Computed values

Sc5IrIn4 [P4/mmm] by r²SCAN → N(E_F) with SOC 0.45 per eV per atom
Cu2AuAl [I-4m2] by r²SCAN → N(E_F) with SOC 0.31 per eV per atom
Y3NpS4 [R-3m] by r²SCAN → N(E_F) with SOC 0.47 per eV per atom
SrPdTe [P-6m2] by r2SCAN+rVV10 → N(E_F) with SOC 0.11 per eV per atom
AgReCl6 [R-3] by r²SCAN → N(E_F) with SOC 0.37 per eV per atom
YScAu2 [P4/mmm] by r²SCAN → N(E_F) with SOC 0.56 per eV per atom
ScPt12Sn3 [P4/mmm] by r²SCAN → N(E_F) with SOC 0.42 per eV per atom
BaCa2Au3 [Cmmm] by r²SCAN → N(E_F) with SOC 0.59 per eV per atom